Calculated properties

Task: estimate the GGA-PBEsol result for ScPt2Cu in P4/mmm.
Answer: volume 15 Å³ per atom

Q: What does Hartree-Fock give for KNaPo in P4/nmm, #129?
A: The median energy of the optical transitions is 10.35 eV.

Task: estimate the r²SCAN result for EuMnAlIn2 in P4/mmm, #123 (remark: doubtful; without LO-TO splitting).
Answer: highest zone-center phonon frequency 432 cm⁻¹

Q: What does r2SCAN+D3(BJ) give for VNO2Cl6 in Cmmm, #65 (remark: doubtful)?
A: The mean electron effective mass is 4.63 electron masses.

Q: What does GGA-PBEsol give for La3Fe2Ge4 in C2/m?
A: The volume is 21 Å³ per atom.

Q: What does r²SCAN give for Nb2Co2GaBi in I-42d, #122 (remark: doubtful)?
A: The hole mass (harmonic mean over directions) is 0.805 m_e.

Q: What does r²SCAN give for MgHg2Pb2Se5 in I-4m2, #119?
A: The mean electron effective mass is 0.37 electron masses.

Q: What does r²SCAN give for CaMnTeSO8 in P3m1, #156 (on the lattice of CaMgTeSO8) (remark: doubtful)?
A: The hole mass (harmonic mean over directions) is 3.216 m_e.

Task: estimate the r2SCAN-L result for TiIn2AlO6 in R3, #146 (+2% biaxial strain in the (0001) plane, other dimensions held).
Answer: computed band gap 0.0 eV

Q: What does SevenNet-l3i5 (machine-learned potential) give for K6AsBi in P-6m2, #187?
A: The volume is 43 Å³ per atom.

Task: estimate the GGA-PBEsol result for Ta4Mo3 in I4/mmm, #139.
Answer: volume 17 Å³ per atom

Q: What does PET-OMat-S (machine-learned potential) give for Hf3NbCN3 in Amm2, #38?
A: The volume is 12 Å³ per atom.

Task: estimate the WC result for NbRu2Fe in P4/mmm, #123.
Answer: net magnetic moment 1.0 μB per atom

Task: estimate the LDA result for Pt7Ni in Fm-3m, #225 (spins ferromagnetic).
Answer: density of states within about 0.4 eV of the Fermi level 1.496 states/eV per atom, spin polarisation near the Fermi level -18.22 % and largest spin moment on one atom 0.832 μB

Q: What does rVV10 give for C7H8O2Te in P-1, #2?
A: The lowest optical phonon at the zone centre (negative if imaginary) is 29.56 cm⁻¹.

Q: What does HSE06+D3(BJ) give for C7H3IN4 in P2_1, #4 (remark: doubtful)?
A: The mean electron effective mass is 8.16 electron masses.

Task: estimate the BKS (force field) result for moganite (silica) (-1.6% biaxial strain in the (010) plane) (remark: doubtful).
Answer: energy relative to the unstrained cell 3.799 meV/atom and mean in-plane stress, positive in tension -3.110 GPa

Q: What does HSE06 give for InGaZnO4 in R3m (+1.5% biaxial strain in the (10-10) plane)?
A: The volume is 12 Å³ per atom.

Q: What does r²SCAN give for HfTi7O16 in P1, #1 (+2% uniaxial strain along [001])?
A: The mean electron effective mass is 1.90 electron masses.

Task: estimate the r²SCAN result for LuNiSi2 in Cmcm, #63.
Answer: volume 15 Å³ per atom

Q: What does GGA-PBEsol give for cubic spinel zinc gallate (+0.8% uniaxial strain along [001])?
A: The energy relative to the unstrained cell is 0.185 meV/atom and the uniaxial stress, positive in tension is 1.144 GPa.

Task: estimate the PET-OMat-S (machine-learned potential) result for V2Cr3 in I4/mmm, #139.
Answer: lowest optical phonon at the zone centre (negative if imaginary) 127.6 cm⁻¹

Q: What does r²SCAN give for Al5N2As2Sb in R3m, #160?
A: The density is 3.921 g/cm³, the mean distance to the nearest neighbour is 2.146 Å, the lattice constant a is 3.691 Å, the lattice constant c is 46.80 Å and the mean distance from the Al site to its first shell of neighbours is 2.242 Å.

Q: What does PET-OMAD-S+D3(BJ) (machine-learned potential) give for Cs2TlAlCl6 in Fm-3m, #225 (on the lattice of Cs2TlRhCl6)?
A: The shear modulus (Hill average) is 10.94 GPa, the Young's modulus (Hill average) is 29.62 GPa, the elastic constant C11 is 71.38 GPa, the elastic constant C12 is 14.93 GPa, the elastic constant C44 is 5.07 GPa and the Poisson's ratio (Hill average) is 0.354.